Compound & Case & Method & Remark & log10 of the forward rate constant (s⁻¹) from the ZPE-corrected barrier at 125 °C & log10 of the forward rate constant (s⁻¹) from the ZPE-corrected barrier at 400 °C \\
\hline
O₂Ge-back-bonded Ge dangling bond near the GeO$_{2}$/Ge(001) interface of model 2 & 1.1 Å into the amorphous GeO2 from interface 1, total charge 0, reaction: Ge• + H2 → Ge-H + H & r2SCAN+rVV10 + transition-state theory with a kT/h prefactor & one path at one site in one model; not checked against measurements & -2.4 & 4.1 \\
O3≡Si• dangling bond near the SiO$_{2}$/Si$_{0.75}$Ge$_{0.25}$(001) interface, with the Si$_{0.75}$Ge$_{0.25}$ pseudomorphically strained to Si & 3.6 Å into the amorphous SiO2 from interface 2, total charge 0, reaction: Si• + H2 → Si-H + H & HSE06 + transition-state theory with a kT/h prefactor & one path at one site in one model; this method missed its lab check & 8.3 & 10.4 \\